DFT results

parallel bilayer of H-WTe2 on SnS2 midway between AbC AbA and AbC BcB stacking, stacking listed bottom to top, anions in uppercase, layers strained to a common in-plane lattice constant by r²SCAN+rVV10 (remark: not checked against measurements; rough, as the gap is nearly or fully closed) → energy relative to AbC AbA stacking 10.93 meV per unit cell, interlayer gap Δz between the interfacial atomic planes 3.432 Å, electrostatic potential jump from the vacuum below to the vacuum above 194.6 mV